Computed values

According to BEEF-vdW on rescaled rev-vdW-DF2 geometries, one germanium atom incorporated on the cobalt sublattice of CoSi at 0.1 Å below the Co/Si-terminated (100) face (remark: the same calculation in rev-vdW-DF2 missed its lab check on pure metals; the clean slab may be magnetic) has a Ge_Co defect formation energy (μ_Ge from solid Ge, μ_Co from ferromagnetic bulk Co) of 0.42 eV.
At the transition-state theory on rev-vdW-DF2//r2SCAN+rVV10 level, the reaction AlEt3 → C6H14Al* + H* (by C-H scission; AlEt3 = triethylaluminium) on clean Mo(110) surface (surface cell area 1.12 nm², p = 10 Pa) (remark: this method missed its lab check on sticking probabilities; a lower path may exist; with estimated vibrations) shows an Arrhenius Ea of the reaction from the adsorbed state at 250 °C of 0.35 eV, a log10 of the surface reaction rate constant relative to the adsorbed state, k in s⁻¹, T = 250 °C of 9.6, a log10 of the backward rate constant (s⁻¹) at 250 °C of -0.2 and a log10 of the reaction probability at 250 °C of 0.0.
According to r2SCAN-D4//ωB97X-D3(BJ), the gas-phase dissociative electron attachment e⁻ + NbCl5(AsH3) → NbCl4(AsH3)⁻ + Cl (remark: not checked against measurements) has a thermodynamic threshold energy at 0 K of 0.71 eV.
According to LAK with a full core hole on r2SCAN geometries, an O atom (neighbours Ga at 1.85 Å (which has 4 O), In at 2.08 Å (5 O), In at 2.19 Å (4 O); 3.57 Å from the defect) at an O vacancy (charge 0; the missing O was bonded to 1 In, 1 Ga and 2 Zn; nearest metals Zn at 1.6 Å, In at 1.9 Å, Zn at 2.3 Å, Ga at 2.5 Å and Zn at 3.2 Å) in amorphous multicomponent oxide with In, Ga and Zn cations in a mole ratio of 1:1:2 (broadening width 1 eV, energies corrected to reproduce the experimental peak in ZnO) (remark: such values missed their lab check; a learned potential made the glass; it may ionize in a larger cell; includes a lasting rearrangement of the glass) has an O K-edge absorption threshold (taken at a cross-section of 0.25 Mb) of 531.64 eV, an O K-edge absorption centroid position in the 528–548 eV window of 538.15 eV, an O K-edge XANES peak energy (peak 1 of 3) of 533.9 eV, an O K-edge photoabsorption peak location (no. 2 of 3) of 537.2 eV and an E_peak (O K-edge absorption, peak 3 of 3) of 543.6 eV.
According to r2SCAN+rVV10, a C atom (bonded to 3 H and N; C-N 1.45 Å; one of 2 alike) of intact adsorbed Ta(NMe2)5 on Ir(111), with a quarter layer of O in fcc hollows (2×2) (coverage 0.98 per nm²) (remark: at best metastable, as a reacted form is lower) has a min. C-H bond distance of 1.09 Å, a largest bonded C–H distance of 1.10 Å and a Δz above the uppermost heavy atom of the adsorbate-free surface of 2.3 Å.
According to r2SCAN+rVV10 on rescaled PBEsol geometries, the (6 -1 1) surface of RuAl in Pm-3m (unreconstructed, vicinal to Al-ended (100), second lowest-energy edge termination in PBEsol at midway chemical potentials, whose least coordinated atom is Al with 4 neighbours, with 1 more Al atom per period than the crystal and its terraces would have) (remark: not checked against measurements) has a specific surface energy (chemical potentials midway between the pure elements' limits) of 2.09 J/m².
At the r2SCAN-D4//PBE0-D3(BJ) level, the gas-phase reaction ReCl → Re + Cl (remark: a ground state's spin is unsure) shows a bond dissociation enthalpy, ΔH_298 of 329.0 kJ mol⁻¹.
At the r²SCAN level, an In atom (bonded to 6 O; 3.81 Å from the defect) at an O vacancy (charge 0; the missing O was bonded to 4 In; nearest metals In at 1.9 Å, In at 2.2 Å, In at 2.6 Å, In at 2.7 Å and Zn at 3.2 Å) in amorphous multicomponent oxide with In, Ga and Zn cations in a mole ratio of 2:1:1 (remark: not checked against measurements; a learned potential made the glass; with the core hole its sign may differ) shows an initial-state In 1s core-level shift (CLS) from the mean In binding energy in the defect-free film of -0.02 eV and a defect-induced initial-state shift in the In 1s binding energy of the same atom of -0.02 eV.